First-principles data

When yttrium zirconate (Fd-3m) is calculated with r2SCAN, the compression modulus is 177 GPa.